Q: What does HSE06 ΔSCF on r2SCAN+rVV10 geometries give for a C atom (in C3H8N; bonded to 3 H and N) of the adsorbed product of the step Hf(NEtMe)4 → Hf(NEtMe)3* + NEtMe* on bare α-quartz SiO2(0001), closed by siloxane bridges (surface coverage 0.70 nm⁻²) (remark: not checked against measurements; the product may have lower forms)?
A: The C 1s CLS referenced to C bonded to 3 H and N in free Hf(NMeEt)4, average of 4 like atoms is 0.86 eV.

Task: estimate the HSE06 ΔSCF on r2SCAN+rVV10 geometries result for a C atom (in C4F4; bonded to F and C, and to O of the surface) of reacted hexafluorobutadiene (split into C4F4 (on Hf and O) and 2 × F (on Hf)) on bare (001) surface of monoclinic HfO2 (surface coverage 0.95 nm⁻²) (remark: not checked against measurements; the surface is metastable, as it has a lower form; other products may be lower; less sure, as electrons probably drifted into a level that the hole pulls down).
Answer: chemical shift ΔE_b of the carbon 1s binding energy relative to carbon bonded to 2 fluorine atoms and to carbon in C4F6 vapour -0.09 eV

Q: What does PBEsol ΔSCF on r2SCAN+rVV10 geometries give for a C atom (in CF; bonded to F, and to O and Al of the surface) of reacted CF2 (split into CF (on Al and O) and F (on Al)) on bare amorphous Al2O3 (coverage 0.90 per nm²) (remark: not checked against measurements; one small patch, and a learned potential made the glass; other products may be lower; less sure, as electrons probably drifted into a level that the hole pulls down)?
A: The ΔE_B(C 1s) relative to C bound to 2 F in CF2(g) is -3.14 eV.

Q: What does r2SCAN ΔSCF on r2SCAN+rVV10 geometries give for a C atom (bonded to 2 C and O) of intact adsorbed acetylacetone (enol) on Si(111)-2×2 with adatoms plus rest atoms, clean (surface coverage 0.65 nm⁻²) (remark: not checked against measurements; the real surface's full reconstruction is left out; at best metastable, as a reacted form is lower; less sure, as electrons probably drifted into a level that the hole pulls down)?
A: The C 1s core-electron binding energy shift (ΔCEBE) relative to C attached to O and 2 C in gas-phase 2,4-pentanedione, with bond lengths to heavy atoms of 1.31, 1.38 and 1.49 Å is -2.16 eV and the final-state (screening) part of the C 1s shift (relative to C bonded to O and 2 C in gaseous Hacac, 1.31, 1.38 and 1.49 Å from its heavy neighbours) is -2.13 eV.